Calculated properties

Co2Fe3Sn3 in Pmmm
functional: mBEEF
density of states within about 0.2 eV of the Fermi energy: 0.586 states/eV per atom
DOS spin polarization near E_F: -36.48 %
largest local magnetic moment (spin contribution): 2.921 Bohr magnetons

orthorhombic AlAg in Cmmm, orthorhombic
functional: SCAN
enthalpy of formation: 0.04 eV/atom

triclinic C₁₈H₁₀F₃NO₆S₄ in P1̄, triclinic, at 2 GPa
functional: rVV10
calculated E_g: 0.91 eV

orthorhombic Al₄Co₂TaTi in Pmm2, orthorhombic, +0.75% biaxial strain parallel to (010)
functional: PET-OMat-S (machine-learned potential)
mean atomic volume: 14.5 Å^3/atom

La4Cu4O4SSe3 in P4mm, -0.8% uniaxial strain along [110]
functional: PET-MAD-S 1.6 (machine-learned potential)
mean atomic volume: 17.7 Å^3/atom

tetragonal AlLuZnSe₄ in I4̄, tetragonal
functional: PBEsol
E_onset (α = 10 μm⁻¹): 3.089 eV
reflectance at 589 nm: 23.87 %
n(589 nm): 2.911
imaginary part of the refractive index at 589 nm: 0.000
n(193 nm): 1.965
imaginary part of the refractive index at 193 nm: 1.826

trigonal Ti₂NbO₆ in P3̄1m, trigonal
functional: r2SCAN
magnetic moment: 0.11 Bohr magnetons per atom

monoclinic Pb₂SnZn₆Sc₆ in C2/m, monoclinic
functional: HSE06
calculated E_g: 0.00 eV

YbGa2P2 in P-3m1
functional: MACE-MPA-0 (machine-learned potential)
enthalpy of formation: -0.54 eV/atom

monoclinic C₆H₆Se₆ in P2₁/c, monoclinic
functional: r²SCAN+D3(BJ)
hole effective mass (harmonic mean over directions): 1.563 m₀

Al5SeS4 in Immm
functional: PBEsol
remark: without LO-TO splitting
maximum zone-center phonon frequency (no LO-TO splitting): 289 cm⁻¹

tetragonal Pb₂PtLaSi in I4mm, tetragonal, +1.2% uniaxial strain parallel to [110]
functional: r2SCAN
mean atomic volume: 24.9 Å^3/atom

Ti3GaN2 in P63/mmc, at 7.5 GPa
functional: HSE06
density of states within about 0.4 eV of the Fermi energy: 0.371 states/eV per atom

Ru2Co5Ni3 in P3m1
functional: PET-OMat-S (machine-learned potential)
bulk elastic modulus: 200 GPa

monoclinic InKS₂ in C2, monoclinic
functional: vdW-DF
calculated E_g: 2.46 eV

rhombohedral Ti₃Al₄O₁₂ in R3̄, rhombohedral
functional: WC
remark: doubtful
conduction-band effective mass: 1.98 m₀